Simulation summary

r2SCAN+rVV10 gives the etch step (*Ge)2(*SiH)Ge(OH) + H2O(g) → (*Ge)2Ge(OH)2 + *SiH2 (H2O breaking the Ge-Si dimer bond) on Si0.5Ge0.5(100)-(2×1), with one H on each dimer atom (1.22 nm² cell) (remark: one random arrangement of the alloy) a Ge-O separation at the saddle point (bond formed in the reaction) of 2.13 Å, a Si-H separation at the saddle point (bond formed in the reaction) of 2.32 Å, an O-H separation at the saddle point (bond broken in the reaction) of 1.00 Å, a Ge-Si separation at the saddle point (bond broken in the reaction) of 3.24 Å and a ν_imag of the transition state (lower bound) of 156 cm-1.